Calculated properties

[DFT-PBEsol] In2Ga3As3N2 (C2, monoclinic): highest zone-centre vibration of the computed cell = 551.1 cm⁻¹, energy of mixing from In2Ga3As5 and In2Ga3N5 in the C2 structure = 112.6 meV/atom
[HSE06@PBE] InAlO3 (C2/m, monoclinic), Al_In^0, 30-atom cell: calculated widest gap near the Fermi level = 3.933 eV, calculated gap between filled and empty levels = 3.933 eV
[DFT (LDA)] YAlO3, (11-20) film, about 11 Å thick (on the ordered crystal's own axes), with Se for the outermost O: electron affinity = 4.51 eV
[PET-OMAD-S (machine-learned potential)] KAlTe2 (I4/mcm): highest zone-centre vibration of the computed cell = 331.8 cm⁻¹